DFT results

Crystal  System  Theory  Remark  ΔE$_{ads}$ for the molecularly adsorbed state (negative = stable) [eV]
pristine Ru(0001)  (1-ethyl-1,4-cyclohexadiene)(ethylbenzene)ruthenium adsorbed on a full inhibitor layer of acetic acid (bound by AcOH → C2H3O2* + ½ H2; 7.6 per nm²), surface cell area 1.57 nm²  rev-vdW-DF2//r2SCAN+rVV10  not checked against measurements  -0.45
amorphous TiO$_{2}$ surface bearing 4.1 OH groups per nm²  tetrakis(dimethylamido)hafnium adsorbed on a full inhibitor layer of butanethiol (bound by BuSH + OH* → C4H9S* + H2O; 2.7 per nm²), less one molecule per cell,, surface cell area 1.46 nm²  rev-vdW-DF2//r2SCAN+rVV10  not checked against measurements; one patch of a glass that a learned potential made  -1.65
adsorbate-free amorphous HfO$_{2}$  tetrakis(dimethylamido)hafnium adsorbed, surface cell area 1.19 nm²  rev-vdW-DF2//r2SCAN+rVV10  this method missed its lab check on desorption; one patch of a glass that a learned potential made; the adsorbed molecule has a nearly broken bond  -3.29
amorphous SiO$_{2}$ surface bearing 4.1 OH groups per nm²  MoO2Cl2 adsorbed on a full inhibitor layer of CF3COOH (bound by CF3COOH + OH* → C2O2F3* + H2O; 3.4 per nm²), less one molecule per cell,, surface cell area 1.45 nm²  HSE06-D3(BJ)//r2SCAN+rVV10  not checked against measurements; one patch of a glass that a learned potential made; the slab has a lower form  -0.77
amorphous Si3N4 with 4.3 NH2 and 4.3 NH per nm²  RuO4 adsorbed on a full inhibitor layer of pivalic acid (bound by tBuCOOH + NH2* → C5H9O2* + NH3; 3.4 per nm²), 1.16 nm² cell  r2SCAN+rVV10  not checked against measurements; its electronic state is in doubt; one patch of a glass that a learned potential made; the slab has a lower form  -0.35
bare Cu(111)  tetrakis(dimethylamido)hafnium adsorbed on a full inhibitor layer of acetic acid (bound by AcOH → C2H3O2* + ½ H2; 6.7 per nm²), less one molecule per cell,, 1.48 nm² cell  rev-vdW-DF2//r2SCAN+rVV10  not checked against measurements  -0.59
pristine W(110)  tricarbonyl(trimethylenemethane)ruthenium adsorbed on a full inhibitor layer of butylphosphonic acid (bound by BuPO3H2 → PC4H10O3* + ½ H2; 5.4 per nm²), less one molecule per cell,, surface cell area 1.48 nm²  rev-vdW-DF2//r2SCAN+rVV10  not checked against measurements; the reference layer relaxed to a lower form  -0.35
clean (100) surface of TiN  WCl5 adsorbed on a full inhibitor layer of butanethiol (bound by BuSH → C4H9S* + ½ H2; 5.6 per nm²), surface cell area 1.78 nm²  optB88-vdW//r2SCAN+rVV10  not checked against measurements; the reference layer relaxed to a lower form  -0.74
pristine Mo(110)  bis(ethylbenzene)molybdenum adsorbed on a full inhibitor layer of acetylacetone (enol) (bound by Hacac → C5H7O2* + ½ H2; 3.3 per nm²), less one molecule per cell,, surface cell area 1.54 nm²  r2SCAN+rVV10  not checked against measurements  -0.94
amorphous Al$_{2}$O$_{3}$ surface bearing 7.2 OH groups per nm²  Mo(CO)6 adsorbed on a full inhibitor layer of iodoethane (bound by EtI + H* → C2H5* + HI; 4.5 per nm²), surface cell area 1.11 nm²  HSE06-D3(BJ)//r2SCAN+rVV10  not checked against measurements; one patch of a glass that a learned potential made; the slab has a lower form  -0.66
amorphous Ta2O5 with 4.7 OH per nm²  (cyclopentadienyl)tris(dimethylamido)hafnium adsorbed, 1.27 nm² cell  ωB97M-V//r2SCAN+rVV10  not checked against measurements; one patch of a glass that a learned potential made; the slab has a lower form  -2.21
bare WC(0001), ending in W  MoCl5 adsorbed on a full inhibitor layer of aniline (bound by aniline → C6H6N* + ½ H2; 3.4 per nm²), less one molecule per cell,, surface cell area 0.88 nm²  optB88-vdW//r2SCAN+rVV10  not checked against measurements  -3.60
hydroxylated monoclinic ZrO$_{2}$($\bar{1}$11) with 4.5 bridging OH nm⁻²  MoCl5 adsorbed on a full inhibitor layer of butanethiol (bound by BuSH + OH* → C4H9S* + H2O; 3.0 per nm²), less one molecule per cell,, surface cell area 1.33 nm²  HSE06-D3(BJ)//r2SCAN+rVV10  not checked against measurements  -2.58